BaMg9Ag2 intermetallic (space group I4_1/amd, #141) | r2SCAN | distance between the nearest magnesium and silver atoms 2.90 Å | distance between the nearest barium and magnesium atoms 3.80 Å
dysprosium gold aluminum silicide Dy2AuAl6Si4 (space group R-3m, #166) | r2SCAN | wavelength of the reflectance dip 480 nm | R at the reflectance dip 47 %
Fe5Ni7 intermetallic (space group C2/m, #12) | r2SCAN | Fe 3d contribution to N(E_F) in states per eV per Fe atom 0.47 | Ni 3d contribution to N(E_F) in states per eV per Ni atom 0.59
Rb3Ag2CaCl9 (space group P-3m1) | r2SCAN+rVV10 | unscreened Drude plasma energy 0.94 eV | lowest principal unscreened plasma frequency 0.61 eV | lowest plasmon energy ħω_pl 1.73 eV | transparency bandwidth above the plasmon resonance 0.38 eV | opaque-surface solar absorptance α_sol 73 % | luminous transmittance of a 10 nm thick film 88 %